Computed values

According to r²SCAN, Bi2Sb (space group P-3m1) has a spectral width of the hyperbolic region of 0.00 eV, a chroma √(a*² + b*²) of 0.00, a lightness index L* of 99, a colour coordinate a* of 0.00, a CIE b* of 0.00 and a lowest of the three principal plasma energies of 10.77 eV.
According to r²SCAN, Ga5Ni6Pa3 (space group Immm) has an energy relative to competing phases of 61 meV/atom and a DOS at the Fermi level of 0.60 per eV per atom.
According to a learned potential, at 300 K with vibrations, on a structure that the potential relaxed and DFT didn't, Ni2MoB (space group Cmcm) has a MLIP atomic volume at 300 K with phonon contributions of 10.39 Å³ per atom.
At the strained cells' levels (r2SCAN, without spin-orbit coupling) level, PtPdSeBr2 (space group Cm) (temperature: 300, bands: hse06, carriers: electrons, doping: 19) shows a deformation potential Ξ of the conduction band of 1.1 eV.
According to PBEsol, NaPF6 (space group P6322) has a formation energy from the elements of -2.78 eV atom⁻¹.
At the r²SCAN level, K2Se3 (space group Cmc21) shows a theoretical density of 3.38 g/cm^3, an energy relative to competing phases of -30 meV/atom and a cohesive energy (E_coh) of 2.81 eV atom⁻¹. In experiments on it, the density is 3.31 g/cm³ (directly measured, not X-ray density).
At the r2SCAN+rVV10 level, CeLiNF2 (space group Cmcm) shows a theoretical density of 5.37 g/cm^3, an energy relative to competing phases of 58 meV/atom and a cohesive energy (E_coh) of 5.46 eV atom⁻¹.
According to PBEsol, Zn2BaLi6 (space group P4/mmm) has an atomic volume of 22.0 Å³ per atom.
According to linear response in PBEsol, Zr2H (space group Pn-3m) has a total EPC strength of 0.71.
At the r²SCAN level, Hg3IrTm4 (space group Cmmm) (remark: 4f moments left out) shows a net magnetic moment μ of 0.00 μ_B/atom.
According to r²SCAN, GaCa3As3 (space group Pnma) has a net magnetic moment μ of 0.00 μ_B/atom.
At the r2SCAN+rVV10, from the optical spectrum level, NbHgS2 (space group Pmc21) shows an ωp,intra of 3.14 eV.